Simulation summary

ScTe (P63/mmc) by DFT-r2SCAN → density of states within about 0.4 eV of the Fermi energy 0.660 states/eV per atom
C2SeSnV4 (P-6m2) by r²SCAN-L → density of states within about 0.4 eV of the Fermi energy 0.764 states/eV per atom
Cu2MgZn10 (P-1) by DFT-PBEsol → density of states within about 0.4 eV of the Fermi energy 0.307 states/eV per atom
Au4CuGa2 (Pbam), neutral Au vacancy defect (13-fold site), periodic cell with 28 atoms by r²SCAN+D3(BJ)-ATM → density of states within about 0.4 eV of the Fermi energy 0.300 states/eV per atom
CaNiSi3 (I4mm) by DFT (LDA) → density of states within about 0.4 eV of the Fermi energy 0.286 states/eV per atom
AgCa2Ga6Sn (P-4m2), neutral Sn-on-Ga antisite (site 3 of 4), periodic cell with 30 atoms by DFT-PBEsol → density of states within about 0.4 eV of the Fermi energy 0.280 states/eV per atom
Ge3LaPt (I4mm), Hf-on-La substitution, 1 in every 5 substituted by DFT-HSE06 → density of states within about 0.4 eV of the Fermi energy 0.237 states/eV per atom
Ta4WTiC6 (P3m1), Zr substituting for Ta (site 2 of 4), 1 in 16 by HISS → density of states within about 0.4 eV of the Fermi energy 0.233 states/eV per atom
NbPtS3Se (Pm) by DFT (LDA) → density of states within about 0.4 eV of the Fermi energy 0.420 states/eV per atom
OY3 (P6322) by MS-B86bl → density of states within about 0.4 eV of the Fermi energy 1.131 states/eV per atom
AlB2-type B2Mn, Se-on-B substitution, 1 in every 16 substituted by DFT-r2SCAN → density of states within about 0.4 eV of the Fermi energy 0.314 states/eV per atom, spin polarisation near the Fermi level 11.80 %, net spin magnetic moment per cell 0.958 μ_B, largest local magnetic moment (spin contribution) 3.486 μ_B
HfMo3V8 (P3m1) by DFT-PBEsol → density of states within about 0.4 eV of the Fermi energy 0.831 states/eV per atom